Simulation summary

## tetragonal ZrNi2SiGe in I4mm, No. 107, 3 + 3 superlattice
r2SCAN meta-GGA results
density of states within about 0.4 eV of the Fermi energy: 0.595 states/eV per atom

## tetragonal GdYIn2Al4 in P4/mmm, No. 123, 1 + 1 superlattice
optB88-vdW+U results
density of states within about 0.4 eV of the Fermi energy: 0.374 states/eV per atom
spin polarization ratio near the Fermi energy: -3.81 %
maximum local spin moment: 6.920 Bohr magnetons

## hexagonal ordered In0.5Al0.5Sb in P63mc, No. 186
MS0 results
density of states within about 0.4 eV of the Fermi energy: 0.341 states/eV per atom

## tetragonal Au3GaSe4 in I-42m, No. 121
HSE06 hybrid DFT results
density of states within about 0.4 eV of the Fermi energy: 0.451 states/eV per atom

## TaTiSi2 in Pmc21, 2 + 2 superlattice
DFT-LDA results
density of states within about 0.4 eV of the Fermi energy: 0.521 states/eV per atom

## Sr2Ni2Cu2SiGe in P3m1, 2 + 2 superlattice
AM05 results
remark: doubtful: differences from other cells or methods may come from unequal k-meshes, smearings or other settings
density of states within about 0.4 eV of the Fermi energy: 0.488 states/eV per atom

## cubic YNi4In in F-43m, No. 216
DFT-LDA results
density of states within about 0.4 eV of the Fermi energy: 0.783 states/eV per atom

## monoclinic ordered In2Te0.5S0.5 in Cm, No. 8, 1 + 1 superlattice
WC results
density of states within about 0.4 eV of the Fermi energy: 0.321 states/eV per atom

## monoclinic Sc3CuPt in P2/c, No. 13, 2 + 2 superlattice
OFR2 results
density of states within about 0.4 eV of the Fermi energy: 0.854 states/eV per atom

## Fe3Pd4Ni in I4/mmm
mBEEF results
density of states within about 0.4 eV of the Fermi energy: 0.624 states/eV per atom
spin polarization ratio near the Fermi energy: -57.35 %
maximum local spin moment: 3.393 Bohr magnetons

## trigonal TiMoS2TeSe in P3m1, No. 156, 1 + 1 superlattice
r²SCAN+rVV10 results
density of states within about 0.4 eV of the Fermi energy: 0.342 states/eV per atom

## monoclinic CdSSe2 in C2/m, No. 12
DFT-LDA results
density of states within about 0.4 eV of the Fermi energy: 0.125 states/eV per atom

## hexagonal InB2 in P6/mmm, No. 191
LDA (VWN) results
density of states within about 0.4 eV of the Fermi energy: 0.269 states/eV per atom

## cubic ordered RhAl0.5In0.5 in Fm-3m, No. 225, 1 + 1 superlattice
r2SCAN meta-GGA results
density of states within about 0.4 eV of the Fermi energy: 0.435 states/eV per atom

## trigonal TiMoS2Se2 in P3m1, No. 156
DFT-LDA results
density of states within about 0.4 eV of the Fermi energy: 0.304 states/eV per atom

## CoRuCuAl2 in Pmn21, 2 + 2 superlattice
HSE06 hybrid DFT results
density of states within about 0.4 eV of the Fermi energy: 0.260 states/eV per atom
spin polarization ratio near the Fermi energy: -11.61 %
maximum local spin moment: 1.738 Bohr magnetons